DFT results

Task: estimate the GGA-PBEsol result for Cs2KOI (space group P4/mmm) (remark: doubtful: the cell and its end members may not have kept one structure).
Answer: ΔH_mix relative to K3OI (Pm-3m) and Cs3OI (Pm-3m) 8.543 meV per atom